{"compound": "4H-SiC(0001) with each outermost Si atom capped by a single OH", "system": "reaction O-H* + MoOCl4 → O-MoCl4(OH)*, 0.98 nm² cell", "method": "optB88-vdW//r2SCAN+rVV10", "remark": "not checked against measurements; on the hexagonally stacked one of this polytype's two terraces", "energy of the adsorbed products relative to the separated reactants [eV]": 0.55}
{"compound": "CH₃CH₂CH₂C* → CH₃CH₂CHC* + H* on Ru/Si-terminated RuSi(110) with the CsCl structure", "method": "rev-vdW-DF2", "remark": "not checked against measurements", "reaction energy relative to isolated adsorbed species, without coadsorbate interactions [eV]": -0.09}
{"compound": "breakdown of SiCl₂CH₃ already adsorbed on nickel (111) into CH₃* and SiCl₂*", "method": "rev-vdW-DF2", "remark": "not checked against measurements", "reaction energy relative to isolated adsorbed species, without coadsorbate interactions [eV]": 0.13}
{"compound": "TiN(100) (clean surface)", "system": "reaction [C6H6N]* + Ru(tmm)(CO)3 → [C6H6N]Ru(tmm)(CO)2* + CO (Ru(tmm)(CO)3 = tricarbonyl(trimethylenemethane)ruthenium) at a full inhibitor layer of aniline (bound by aniline → C6H6N* + ½ H2; 4.5 per nm²), less one molecule per cell,, 1.78 nm² cell", "method": "r2SCAN+rVV10", "remark": "not checked against measurements", "energy of the adsorbed products relative to the separated reactants [eV]": 0.87, "ΔE, separated reactants → separated products [eV]": 0.98}
{"compound": "the reaction NH3* + I* → NH2* + HI* on Mo/N-terminated β-Mo2N(001)", "method": "optB88-vdW//rev-vdW-DF2", "remark": "not checked against measurements; the program warned about an electronic state", "reaction energy relative to isolated adsorbed species, without coadsorbate interactions [eV]": 2.09}
{"compound": "CH₂CHCCH* → CHCHCCH* + H* on the Al-terminated θ-CuAl₂(001) surface", "method": "r2SCAN+rVV10//rev-vdW-DF2", "remark": "not checked against measurements", "reaction energy relative to isolated adsorbed species, without coadsorbate interactions [eV]": 0.49}
{"compound": "breakdown of CCHCHCHCCHO already adsorbed on iridium (211) into CCHCHCHC* and HCO*", "method": "RPBE//rev-vdW-DF2", "remark": "not checked against measurements", "reaction energy relative to isolated adsorbed species, without coadsorbate interactions [eV]": -0.69}
{"compound": "amorphous SiO₂ surface with an OH density of 4.1 nm⁻²", "system": "reaction [C11H19O2]* + RuO4 → [C11H19O2]O2RuO2* at a full inhibitor layer of 2,2,6,6-tetramethyl-3,5-heptanedione (enol) (bound by Hthd + OH* → C11H19O2* + H2O; 1.4 per nm²), less one molecule per cell,, 1.45 nm² cell", "method": "rev-vdW-DF2//r2SCAN+rVV10", "remark": "not checked against measurements; one patch of a glass that a learned potential made; other bonds change too; the slab has a lower form", "energy of the adsorbed products relative to the separated reactants [eV]": -1.15}
{"compound": "reaction HCl* → Cl* + H* on Si-terminated CoSi2(111) precovered with 16.1 Si per nm²", "system": "1.12 nm² cell", "method": "optB88-vdW//rev-vdW-DF2", "remark": "not checked against measurements", "reaction energy relative to isolated adsorbed species, without coadsorbate interactions [eV]": -1.52}
{"compound": "(0001) surface of fluorinated α-Al₂O₃, 15.3 F atoms/nm²", "system": "ligand transfer F* + HCOOH → HCOO* + HF, which hands HCOO to a top Al atom (originally bonded to 3 O and 3 F), 1.37 nm² cell", "method": "ωB97M-V//r2SCAN+rVV10", "remark": "not checked against measurements; the ligand ends on another atom", "E_rxn, isolated reactants to isolated products [eV]": 0.61}
{"compound": "dissociation of adsorbed CH₃NC into adsorbed CH₂NC and an adsorbed H atom on Si-terminated MnP-type RhSi(011) (axes b < a < c)", "method": "RPBE//rev-vdW-DF2", "remark": "not checked against measurements", "reaction energy relative to isolated adsorbed species, without coadsorbate interactions [eV]": 0.16}
{"compound": "amorphous MoO₃ with 4.1 × 10¹⁴ OH/cm² (model of Mo native oxide)", "system": "reaction pyridine → C5H5N(H)* (in which the surface's O-H bond parts, with what it took from the surface in brackets), 1.46 nm² cell", "method": "optB88-vdW//r2SCAN+rVV10", "remark": "not checked against measurements; one patch of a glass that a learned potential made; other bonds change too", "energy of the adsorbed products relative to the separated reactants [eV]": -1.87}
{"compound": "clean Ge(001)-2×1 terminated by a monolayer of As", "system": "reaction 2 As (top layer) → As2(g) + a dimer vacancy (desorption of a group V dimer) at the two atoms of one dimer (bare As and bare As), 2.56 nm² cell", "method": "RPBE//r2SCAN+rVV10", "remark": "not checked against measurements; for the first to leave a perfect terrace", "reaction energy to the separated products [eV]": 3.93}
{"compound": "Si₃₂P₄O₇₄ supercell representing PSG with Si/P = 8", "system": "reaction P-O + HCl → P-Cl + H-O of one molecule with one P-O bond, lowest found in a search over such bonds", "method": "PBE0-D3(BJ) on r2SCAN+rVV10 geometries", "remark": "the same calculation in r2SCAN+rVV10 missed its lab check on reaction energies; the glass is a bond-switching model", "Δ_rE relative to the infinitely separated molecule and glass, negative if exoergic [eV]": -0.19}
{"compound": "Ir(CH₂CCH₂)(CO)₃* → Ir(CO)₃* + CH₂CCH₂* on Si-terminated IrSi(011) (b < a < c)", "method": "optB88-vdW//rev-vdW-DF2", "remark": "this method puts whole depositions too far uphill", "reaction energy relative to isolated adsorbed species, without coadsorbate interactions [eV]": -0.03}
{"compound": "breakdown of MoO₂(CH₃)Br already adsorbed on molybdenum (110) into MoO₂Br* and CH₃*", "method": "r2SCAN+rVV10//rev-vdW-DF2", "remark": "this method puts whole depositions too far uphill", "reaction energy relative to isolated adsorbed species, without coadsorbate interactions [eV]": -0.29}
{"compound": "amorphous HfO₂ surface with an OH density of 6.7 nm⁻²", "system": "reaction [C4H10O3P]H* + MoCl5 → [C4H10O3P]MoCl4* + HCl at a full inhibitor layer of butylphosphonic acid (bound by BuPO3H2 + OH* → PC4H10O3* + H2O; 3.3 per nm²), 1.19 nm² cell", "method": "optB88-vdW//r2SCAN+rVV10", "remark": "not checked against measurements; one patch of a glass that a learned potential made; the separated products may be too high", "ΔE, separated reactants → separated products [eV]": 0.43}
{"compound": "Si(001)-(2×1):Br surface, apart from the reacting sites", "system": "reaction BH3(g) → BH2* + H* (dissociative adsorption) at the two atoms of one dimer (bare Si and bare Si), 2.36 nm² cell", "method": "rev-vdW-DF2//r2SCAN+rVV10", "remark": "not checked against measurements", "E_rxn (product vs. separated reactants) [eV]": -2.09}
{"compound": "the reaction Hf(NH3)Cl4* → Hf(HCl)(NH2)Cl3* on Hf/N-terminated HfN(100)", "method": "r2SCAN+rVV10//rev-vdW-DF2", "remark": "this method puts whole depositions too far uphill; the program warned about an electronic state", "reaction energy relative to isolated adsorbed species, without coadsorbate interactions [eV]": 1.64}
{"compound": "amorphous Si₃N₄ surface with 4.3 NH₂ nm⁻² and 4.3 NH nm⁻²", "system": "reaction [CHO2]* + Ru(EtCp)2 → EtCp* + [CHO2]Ru(EtCp) (Ru(EtCp)2 = bis(ethylcyclopentadienyl)ruthenium) at a full inhibitor layer of HCOOH (bound by HCOOH + NH2* → CHO2* + NH3; 4.3 per nm²), less one molecule per cell,, 1.16 nm² cell", "method": "optB88-vdW//r2SCAN+rVV10", "remark": "not checked against measurements; its edge-sharing tetrahedra may be unusually reactive; one patch of a glass that a learned potential made; the slab has a lower form", "energy of the adsorbed products relative to the separated reactants [eV]": 1.78, "ΔE, separated reactants → separated products [eV]": 2.48}
{"compound": "the reaction Ti(CH3NCH2)(N(CH3)2)Cl2* → Ti(N(CH3)2)Cl2* + CH3NCH2* on Si-terminated C54-TiSi2(111)", "method": "optB88-vdW//rev-vdW-DF2", "remark": "this method puts whole depositions too far uphill", "reaction energy relative to isolated adsorbed species, without coadsorbate interactions [eV]": -0.40}
{"compound": "the reaction CCHCCHC* → CCHC* + CHC* on Ru(0001)", "method": "RPBE//rev-vdW-DF2", "remark": "not checked against measurements", "reaction energy relative to isolated adsorbed species, without coadsorbate interactions [eV]": 0.13}
{"compound": "reaction Al(C2H5)(Cp)* → Al(C2H5)* + (Cp)* on Al/Ni-terminated NiAl(110)", "method": "optB88-vdW//rev-vdW-DF2", "remark": "this method puts whole depositions too far uphill", "reaction energy relative to isolated adsorbed species, without coadsorbate interactions [eV]": 0.08}
{"compound": "CH₃NC(CH₃)NCH₂(ads) → CH₃NC(CH₃)NCH(ads) + H(ads) on RhAl(110) with mixed Al/Rh termination", "method": "rev-vdW-DF2", "remark": "not checked against measurements", "reaction energy relative to isolated adsorbed species, without coadsorbate interactions [eV]": 0.12}